LAK predicts that NaLaTi2O6 (P4/mmm, tetragonal) (constrained to the NaLaZr2O6 lattice) has a mean electron mass of 0.83 electron masses.
DFT-LDA predicts that NaAgCl2 (P-3m1, trigonal) (-2.25% equibiaxial strain in (0001)) has a mean electron mass of 0.37 electron masses.
r2SCAN+D3(BJ) predicts that Ga2SeS (P-6m2) has a mean electron mass of 0.19 electron masses.
r2SCAN meta-GGA predicts that ordered Hf0.25Ti0.75O2 (Immm, orthorhombic) (+2.4% equibiaxial strain in (001)) (remark: doubtful) has a mean electron mass of 0.92 electron masses.